ErPtSi (space group No. 62); r²SCAN; bulk elastic modulus 148 GPa
AsIn2Se (space group No. 123), (101) slab; r²SCAN+rVV10; surface energy σ 0.6 J/m²
CHf3Zn3 (space group No. 227), (111) slab; r²SCAN; r2SCAN-calculated energy of nondissociative adsorption of H2O -1.10 eV
ThPdSi (space group P63mc); PBEsol; shear elastic modulus 49 GPa; modulus of elasticity in tension 132 GPa
Ta2Ga (space group P42/mnm); r²SCAN; net magnetization 0.0 μB per atom
BaNaO3Tl (space group No. 9), (110) slab; r²SCAN; surface energy σ 0.6 J/m²
Bi2O4Sr (space group No. 12), neutral O vacancy; r²SCAN+rVV10; M_tot(with vacancy) − M_tot(pristine) 0.00 μB
CuHfSe3Tl (space group No. 62); r²SCAN+rVV10; formation energy per atom -1.0 eV per atom
CaAl2Si2-type BaMg2As2 (space group P-3m1); derived from HSE06, and from the study of doping limits (r²SCAN+rVV10, against HSE06's band edges); energy difference between the n-type and p-type doping limits 2.43 eV
FePd7 (space group I4/mmm), (114) surface; r²SCAN; r2SCAN-calculated adsorption energy E_ads for CO -2.049 eV
Zr4TaN4 (space group I4/m); r²SCAN; atomic volume 13 Å³ per atom
CN27Ta27 (space group No. 38), spin-restricted; r²SCAN; ρ_calc 14.84 g/cm³; E_coh 7.55 eV per atom; DOS(EF) 0.098 per eV per atom